{"formula": "AlGeMn₂Pt₂Ti₂", "sg": "No. 115", "xc": "HSE06 hybrid DFT", "E_f [eV/atom]": -0.36}
{"formula": "Ti3Ru2Ga3", "sg": "P-62m", "xc": "rev-vdW-DF2", "average DOS within approximately ±0.2 eV of the Fermi level [states/eV per atom]": 0.698}
{"formula": "O₆PPtTl", "sg": "No. 149", "xc": "vdW-DF2", "remark": "doubtful: it includes the strain energy of another functional's geometry", "E_f [eV/atom]": -1.03}
{"formula": "MoWIr4Ga2", "sg": "P4/mmm", "xc": "PET-OMat-S (machine-learned potential)", "E_f [eV/atom]": -0.38}
{"formula": "Cu₂GaVS₄ (copper gallium vanadium sulfide)", "sg": "No. 82", "xc": "r2SCAN meta-GGA", "net magnetization [μ_B/atom]": 0.25}
{"formula": "intermetallic AgScPt₂Ga₂", "sg": "No. 164", "xc": "HSE06 hybrid DFT", "calculated electronic band gap [eV]": 0.00}
{"formula": "C₂H₈Cl₂N₄O₂Zn", "sg": "No. 2", "xc": "HSE06+D3", "volume [A^3/atom]": 11.4}
{"formula": "SrTiO₃ (strontium titanium oxide)", "sg": "No. 87", "experimental value": "SrTiO3 (Pm-3m): formation enthalpy -398.9 kcal/mol, or -3.46 eV/atom", "xc": "TPSS", "remark": "doubtful: it includes the strain energy of another functional's geometry", "E_f [eV/atom]": -3.04}
{"formula": "C6N6O3", "sg": "P21/c", "xc": "rVV10", "remark": "without LO-TO splitting", "highest Γ-point phonon frequency [cm-1]": 2252}
{"formula": "AgCrTe2", "sg": "R-3m", "xc": "PET-OMat-S (machine-learned potential)", "G_VRH [GPa]": 12.10, "Hill-averaged Young's modulus [GPa]": 33.28, "elastic constant C11 [GPa]": 56.74, "elastic constant C12 [GPa]": 22.80, "elastic constant C13 [GPa]": 33.10, "elastic constant C33 [GPa]": 151.1}
{"formula": "Se₈Te₃W", "sg": "No. 166", "xc": "rev-vdW-DF2", "calculated electronic band gap [eV]": 0.00}
{"formula": "BrCsI₆", "sg": "No. 166", "xc": "DFT (PBEsol)", "calculated electronic band gap [eV]": 0.61}